Simulation summary

We ran GGA-PBEsol on a (001)-oriented slab of TiC (thickness of about 11 Å, with substitution of the outermost Ti by Zr) and found that its density of states within about 0.2 eV of the Fermi level is 0.225 states/eV per atom.
When a (001)-oriented slab of HfGe2 (thickness of about 9 Å, with substitution of the outermost Hf by Lu) is calculated with LDA, the density of states within about 0.2 eV of the Fermi level is 0.474 states/eV per atom.
When PdNiGe2 [P21/m] is calculated with GGA-PBE, the density of states within about 0.2 eV of the Fermi level is 0.316 states/eV per atom.
When L10 PdPt (110) (5.8 Å slab) is calculated with GGA-PBEsol, the density of states within about 0.2 eV of the Fermi level is 1.899 states/eV per atom.
We ran LDA on the (110) surface of Li2PdIn [F-43m] (8.9 Å film) and found that its density of states within about 0.2 eV of the Fermi level is 0.480 states/eV per atom.
We ran GGA-PBE on CSi3 (11-20) [P3m1] (10.1 Å slab) and found that its density of states within about 0.2 eV of the Fermi level is 0.162 states/eV per atom.
When hcp Ag [P63/mmc] is calculated with r²SCAN, the density of states within about 0.2 eV of the Fermi level is 0.279 states/eV per atom.
When ZrMo2S6 [Cm] is calculated with PBE+D3(BJ), the density of states within about 0.2 eV of the Fermi level is 0.605 states/eV per atom.
When 2H-NbS2 is calculated with LDA, the density of states within about 0.2 eV of the Fermi level is 0.869 states/eV per atom.
We ran GGA-PBEsol on the (010) surface of Nb3CN2 [Amm2] (9.1 Å film) and found that its density of states within about 0.2 eV of the Fermi level is 0.653 states/eV per atom.
When a (110)-oriented slab of BP (thickness of about 10 Å, with substitution of the outermost P by Sb) is calculated with GGA-PBEsol, the density of states within about 0.2 eV of the Fermi level is 0.190 states/eV per atom.
We ran LDA on Ti3MoN2 (100) [Imm2] (6.2 Å slab) and found that its density of states within about 0.2 eV of the Fermi level is 0.771 states/eV per atom.
We ran r²SCAN on YCu (110) [Pm-3m] (7.3 Å slab) and found that its density of states within about 0.2 eV of the Fermi level is 0.812 states/eV per atom.
We ran GGA-PBE on Mo (110) (20.1 Å slab) and found that its density of states within about 0.2 eV of the Fermi level is 0.779 states/eV per atom.
We ran GGA-PBE on AgZr2 (001) [I4/mmm] (6.1 Å slab) and found that its density of states within about 0.2 eV of the Fermi level is 1.934 states/eV per atom.
When Li3Ga2 (10-11) [R-3m] (10.9 Å slab) is calculated with r2SCAN+D3(BJ), the density of states within about 0.2 eV of the Fermi level is 0.248 states/eV per atom.
When In (111) [Im-3m] (6.6 Å slab) is calculated with WC (remark: doubtful), the density of states within about 0.2 eV of the Fermi level is 0.553 states/eV per atom.
When D03 Fe3Co is calculated with r2SCAN+rVV10, the density of states within about 0.2 eV of the Fermi level is 0.396 states/eV per atom, the mean Fermi velocity is 5.486 10⁵ m/s, the spin polarisation near the Fermi level is -36.23 % and the largest spin moment on one atom is 2.805 μB.
When Ti2Ag [I4/mmm] is calculated with LDA (VWN), the density of states within about 0.2 eV of the Fermi level is 0.740 states/eV per atom and the mean Fermi velocity is 3.296 10⁵ m/s.
We ran LDA on a (110)-oriented slab of RuAl (thickness of about 12 Å, with substitution of the outermost Al by Ti) and found that its density of states within about 0.2 eV of the Fermi level is 0.626 states/eV per atom.
We ran LDA on an atomically thin sheet of FeSe [P4/nmm] (2-layer) (remark: doubtful) and found that its density of states within about 0.2 eV of the Fermi level is 0.730 states/eV per atom.
When Ge is calculated with GGA-PBEsol, the density of states within about 0.2 eV of the Fermi level is 0.019 states/eV per atom.
We ran GGA-PBE on InBAs2 [P3m1] and found that its density of states within about 0.2 eV of the Fermi level is 0.170 states/eV per atom and its mean Fermi velocity is 4.154 10⁵ m/s.
We ran GGA-PBE on Mo2CoS4 (001) [C2/m] (10.8 Å slab) and found that its density of states within about 0.2 eV of the Fermi level is 0.761 states/eV per atom.